RPBE-D3//r2SCAN+rVV10 predicts that Hf(NMe2)4 adsorbed on fluorinated monoclinic ZrO2(-111), with 18.0 F per nm² (coverage 0.75 per nm², intact) (remark: not checked against measurements; the surface is metastable, as it has a lower form; a bond of the surface opens) has an adsorption energy E_ads (negative = exothermic) of -1.87 eV.
r2SCAN+rVV10 gives a silicon dangling bond back-bonded to three nitrogen atoms near the interface of Si3N4 on polar Al0.25Ga0.75N faces (1.0 Å into the amorphous Si3N4 from interface 2, the N face, (000-1), of Al0.25Ga0.75N against Si3N4, total charge 0, reaction: among the atoms of Si• + HCl, a step that breaks N-Si and Si-H and forms N-H and Si-Cl) (remark: one path at one site in one model; not checked against measurements) a relative energy of the initial state (zero: separated neutral dangling bond and HCl gas molecule) of -0.37 eV and a reaction energy referenced to isolated reactants, with the products fully separated of 0.49 eV.
r2SCAN + transition-state theory predicts that O-site vacancy in a low-density amorphous InGaZnO4 model (5.24 g/cm³) (168-atom sample no. 5) (remark: a learned potential made the glass; not checked against measurements; corrected for the glass's own relaxation) has a log₁₀ Dq (cm² s⁻¹), q = +2, at 100 °C of -27.1, a log₁₀ Dq (cm² s⁻¹), q = +2, at 200 °C of -21.3, a log₁₀ Dq (cm² s⁻¹), q = +2, at 300 °C of -17.5 and a log₁₀ Dq (cm² s⁻¹), q = +2, at 400 °C of -14.9.
B2GP-PLYP-D3(BJ)//ωB97X-D3(BJ) predicts that the gas-phase dissociative electron attachment e⁻ + SnMe(NMe2)3 → Sn(NMe2)3 + CH3⁻ (remark: not checked against measurements) has a thermodynamic threshold energy at 0 K of 2.64 eV.
optB88-vdW//rev-vdW-DF2 predicts that Mo/N-terminated β-Mo2N(001) with an adsorbed layer of OH (1.08 nm² cell) (remark: not checked against measurements) has an integral formation energy per adsorbate at 12.0 nm⁻², H2O(g)/H2(g) references of -1.09 eV, an integral formation energy per adsorbate at 13.0 nm⁻², H2O(g)/H2(g) references of -0.96 eV, an integral formation energy per adsorbate at 14.8 nm⁻², H2O(g)/H2(g) references of -0.74 eV and an integral formation energy per adsorbate at 16.7 nm⁻², H2O(g)/H2(g) references of -0.51 eV.
rev-vdW-DF2 predicts that Sb_2 on the (101) surface of α-cristobalite SiO2 bearing 4.9 F atoms per nm² (unreacted with the surface) (remark: the same calculation in r2SCAN+rVV10 missed its lab check) has an energy of the heaped or upright form less the flat-lying form of 0.05 eV.
r2SCAN+rVV10 predicts that a slab model of the tetragonal HfO2 (101) surface (P42/nmc, free-standing, 5 cation layers) (indexed on a 3.6 × 3.6 × 5.2 Å cell, with 4 × (O replaced by NH) on each face per 45 Å² cell) (remark: not checked against measurements; it may have no barrier to the lower form; only metastable) has an expansion (+) or contraction (−) of the 1–2 cation layer spacing relative to bulk (numbering starts at the outermost layer, both faces averaged) of -1.3 % and an expansion (+) or contraction (−) of the 2–3 cation layer spacing relative to bulk (numbering starts at the outermost layer, both faces averaged) of -0.3 %.
r2SCAN+rVV10 predicts that alpha-Al2O3 (0001) bearing 15.3 bridging OH per nm², with 0.7 OH per nm² replaced by F (1.37 nm² cell) has a Q_Bader (mean, before modification) of surface Al that ends up bonded to 1 added F of 2.60 e, a mean Bader charge of surface Al bonded to 1 added F, after modification of 2.60 e, a ⟨d(Al–O)⟩ of the intact back bonds before modification for surface Al bonded to 1 of the added F atoms of 1.896 Å and a mean Al–O back-bond length after modification, intact back bonds of surface Al bonded to 1 added F of 1.884 Å.
r2SCAN predicts that Sn impurity at the coincidence interface of (111)-oriented Cu and (0001)-oriented Ru (substituting for Cu 3.2 Å from the interface plane, one solute atom per 0.72 nm², matched at 13:12 surface cells, rotated by 16.1°, Ru strained by -2.7% and -2.7%) (remark: not checked against measurements; an idealized interface, with no sites tried inside the Ru) has an E_seg relative to a substitutional site in bulk Cu (negative if bound) of -0.05 eV.
ωB97M-V//ωB97X-D3(BJ) gives the gas-phase dissociative ionization e⁻ + HfCl4(OMe2) → HfCl3(OMe2)⁺ + Cl + 2 e⁻ (remark: not checked against measurements) a thermodynamic threshold energy at 0 K of 10.70 eV.
r2SCAN ΔSCF on r2SCAN+rVV10 geometries predicts that a surface O atom (bonded to 4 In; 1.8 Å below the surface's top heavy atom; one of 12 alike) of bare (111) slab of bixbyite-phase In2O3 has an O 1s CEBE (vs. vacuum, calibrated to one measured line) of 534.76 eV, a XPS chemical shift of O 1s from the substrate component of -0.18 eV, an O 1s XPS shift due to initial-state effects, measured from the substrate's own peak of -0.26 eV and a relaxation contribution to the O 1s chemical shift with respect to the substrate peak of 0.08 eV.
r2SCAN+rVV10//rev-vdW-DF2 gives the Al(CH3)2* + TaBr5* → Al(CH3)2Br* + TaBr4* step on the (110) surface of Al3Ta with Al termination (remark: the same calculation in rev-vdW-DF2 missed its lab check; a lower minimum lies just before the saddle) an energy barrier measured from the isolated adsorbed reactants of 0.03 eV.
r2SCAN on r2SCAN+rVV10 geometries gives a surface W atom (bonded to 10 W, and to Si and Cl of the adsorbate; 0.1 Å above the adsorbate-free surface's top heavy atom; one of 2 alike) beside reacted SiCl4 (split into ClSi (on W) and 3 × Cl (on W)) on adsorbate-free W(110) (coverage 0.88 per nm²) (remark: other products may be lower) an initial-state Bader charge of W (no core hole) of 0.11 e and an atoms-in-molecules (AIM) charge on W with the core vacancy present and its charge counted of -0.52 e.
LAK ΔSCF on r2SCAN geometries predicts that an In atom (neighbours O at 2.11, 2.13, 2.16, 2.16, 2.17 and 2.33 Å; nearest metal Zn at 3.11 Å; 2.46 Å from the defect) at interstitial H (charge +1; as a hydroxyl; nearest metals In at 2.4 Å, In at 2.5 Å, In at 2.6 Å, Ga at 3.1 Å and In at 3.1 Å) in amorphous In-Ga-Zn oxide (In:Ga:Zn = 3:1:1) (remark: not checked against measurements; a learned potential made the glass; without the cell's charged background, about 0.2 eV higher per unit of positive charge) has an In 3d core-level shift (CLS) from the mean In binding energy in the pristine film of 0.08 eV.
a collision-limit estimate on CCSD(T)//PBE0-D3(BJ) with Lindemann falloff gives the gas-phase reaction Al(C2H5)F2 → Al(CH2)F2 + CH3 (remark: not checked against measurements) a decadic logarithm of the maximum rate coefficient in s⁻¹ at 300 °C in 100 Pa of N2 of -12.7.
rev-vdW-DF2 gives Ru(CO) adsorbed on Ru(0001) precovered with 3.9 N per nm² (1.02 nm² cell) (remark: the search may have missed a lower arrangement of the layer) a d_min(Ru_ads-Ru_surf) of 2.52 Å, a Ru-C bond length of the adsorbed species of 1.87 Å and a C-O bond length of the adsorbed species of 1.16 Å.
r2SCAN+rVV10 predicts that wurtzite-type GaN with yttrium substituted on 33.3% of the cation sites ((0001) film at +3% biaxial strain, one quasi-random Ga32Y16N48 cell, single domain) (remark: not checked against measurements) has an elastic stiffness constant C11 of 213 GPa, an elastic stiffness constant C12 of 108 GPa, an elastic stiffness constant C13 of 103 GPa, an elastic stiffness constant C33 of 198 GPa and an elastic stiffness constant C44 of 77 GPa.
RPBE predicts that Mo substituting for Si at the coincidence interface of tetragonal MoSi2(110) with Ru(0001) (one antisite atom per 1.24 nm², matched at 7:19 surface cells, rotated by 4.2°, Ru strained by 1.6% and 1.3%) (remark: the same calculation in r2SCAN missed its lab check; an idealized interface, with no sites tried inside the Ru; the conductor would break within itself first) has a change in work of separation per antisite atom from the Rice–Wang model, antisite on the MoSi2 fracture surface, negative for embrittlement of -0.24 eV.
r2SCAN+rVV10 predicts that the reaction CH3* + H* → CH2* + H2(g) (elimination from an adsorbed fragment; the group's H leaves with the other site's H) at two bonded surface atoms (Ga-CH3 and N-H) on otherwise uncovered (10-10) surface of GaN (1.32 nm² cell) has a transition-state interatomic distance of the H–H bond made in the reaction of 0.84 Å, a d(C–H) at the TS (bond cleaved) of 1.79 Å, a d(N–H) at the TS (bond cleaved) of 1.89 Å and a lower bound on the imaginary vibrational wavenumber of the transition state of 605 1/cm.
B3LYP-D4/C-PCM with no outer waters predicts that [Fe(C3H2O4)2(H2O)2]- in aqueous media (octahedral, sextet, ligand bound by 4 carboxyl O; ligand, in any protonation state: malonate) has a harmonic wavenumber of the highest-frequency mode of 3816 1/cm.
PBEsol gives the (112)[1-10] STGB in rutile TiO2 (remark: from thin grains and few k-points, so it can be tenths of an eV off; may depend on the cell's size) a highest occupied eigenvalue relative to the bulk VBM of -0.09 eV and a lowest empty level referenced to the bulk CBM of 0.12 eV.
RPBE on rescaled r2SCAN geometries predicts that the chlorine interstitial in cubic titanium mononitride in No. 225 (most stable site, Cl taken from Cl2 gas) (remark: not checked against measurements; the small cell strains the interstitial, raising its energy) has a dissolution energy neglecting zero-point vibrations of 8.20 eV and an energy of solution corrected for zero-point vibrations using r2SCAN frequencies of 8.25 eV.
HSE06 gives Lu5Ni2In4 in Pbam (r2SCAN structure, axes c < a < b) a Sharvin conductance per unit area through the (001) plane of 0.466 ×10¹⁵ S/m², a Sharvin conductance per unit area through the (100) plane of 0.289 ×10¹⁵ S/m², a Sharvin conductance per unit area through the (010) plane of 0.196 ×10¹⁵ S/m², a Sharvin conductance per unit area through the (110) plane of 0.282 ×10¹⁵ S/m², a Sharvin conductance per unit area through the (101) plane of 0.475 ×10¹⁵ S/m² and a Sharvin conductance per unit area through the (011) plane of 0.466 ×10¹⁵ S/m².
r2SCAN+rVV10 gives Hf0.5Zr0.5O2 (polar orthorhombic Pca2₁) doped with In on 12.5% of the cation sublattice and charge-balanced by vacancies on 3.12% of O sites (stress-free, one quasi-random Hf14Zr14In4O62 cell) (remark: not checked against measurements) a Hill average of the bulk modulus, KH of 205 GPa and a GH of 87 GPa.